- La2InSi in P4/mmm: DFT-HSE06 electronic DOS in a window of about ±0.2 eV centered on the Fermi energy 0.477 states/eV per atom, mean magnitude of the group velocity on the Fermi surface 5.448 10⁵ m/s
- Ti2N in R-3m, at 8 GPa: PBEsol+SOC electronic DOS in a window of about ±0.2 eV centered on the Fermi energy 0.797 states/eV per atom, mean magnitude of the group velocity on the Fermi surface 3.037 10⁵ m/s
- Sc4Sb3Se in Cmmm: rev-vdW-DF2 electronic DOS in a window of about ±0.2 eV centered on the Fermi energy 0.332 states/eV per atom
- SrZrPd2 in P4/mmm, -1% (001) biaxial strain: DFT-HSE06 electronic DOS in a window of about ±0.2 eV centered on the Fermi energy 0.533 states/eV per atom, mean magnitude of the group velocity on the Fermi surface 4.799 10⁵ m/s, strain-induced change in total energy 2.403 meV per atom, mean in-plane stress (negative in compression) -1.719 GPa
- YGe3 in Cmcm, [010] axis strained uniaxially by +2%: DFT-HSE06 electronic DOS in a window of about ±0.2 eV centered on the Fermi energy 0.247 states/eV per atom, strain-induced change in total energy 3.131 meV per atom, uniaxial stress (tension positive) 2.496 GPa
- TaMoAu2 in Pmmm: MS1 electronic DOS in a window of about ±0.2 eV centered on the Fermi energy 0.839 states/eV per atom, mean magnitude of the group velocity on the Fermi surface 4.474 10⁵ m/s
- B4N3As in P3m1, +2.4% (0001) biaxial strain: DFT-HSE06 electronic DOS in a window of about ±0.2 eV centered on the Fermi energy 0.048 states/eV per atom
- TiCr5 in C2/m: TASK electronic DOS in a window of about ±0.2 eV centered on the Fermi energy 0.588 states/eV per atom
- Al4NAs2Bi in I-4: r2SCAN+SOC electronic DOS in a window of about ±0.2 eV centered on the Fermi energy 0.056 states/eV per atom
- Rh3AsP in I212121, +2.4% (100) biaxial strain: HISS electronic DOS in a window of about ±0.2 eV centered on the Fermi energy 0.313 states/eV per atom, strain-induced change in total energy 17.32 meV per atom, mean in-plane stress (negative in compression) 7.800 GPa
- Hf2BSe in R3m, cell parameters taken from Hf2CSe: DFT-PBEsol electronic DOS in a window of about ±0.2 eV centered on the Fermi energy 0.427 states/eV per atom, mean magnitude of the group velocity on the Fermi surface 4.376 10⁵ m/s, orientationally averaged unscreened plasma frequency 3.889 eV, ωp (basal plane) 4.282 eV, Drude plasma energy ħω_p along the c axis 2.951 eV, directionally averaged resistivity–mean free path product 15.15 10⁻¹⁶ Ω m²
- TiIrAgGa in F-43m: DFT (LDA) electronic DOS in a window of about ±0.2 eV centered on the Fermi energy 0.830 states/eV per atom, mean magnitude of the group velocity on the Fermi surface 2.883 10⁵ m/s
- WC-type ruthenium monoboride, +3.6% (11-20) biaxial strain: WC electronic DOS in a window of about ±0.2 eV centered on the Fermi energy 0.298 states/eV per atom, mean magnitude of the group velocity on the Fermi surface 6.144 10⁵ m/s
- NbCoSi in P-62m: DFT-HSE06 (remark: doubtful: the average over energy may be far from the value at the Fermi level itself, and can even change the other way) electronic DOS in a window of about ±0.2 eV centered on the Fermi energy 0.437 states/eV per atom
- MgZr3N in Pmmm, -3.6% (100) biaxial strain: DFT-PBEsol electronic DOS in a window of about ±0.2 eV centered on the Fermi energy 0.528 states/eV per atom, strain-induced change in total energy 40.18 meV per atom, mean in-plane stress (negative in compression) -10.27 GPa
- In2SnPb in I-4m2: DFT-PBEsol electronic DOS in a window of about ±0.2 eV centered on the Fermi energy 0.535 states/eV per atom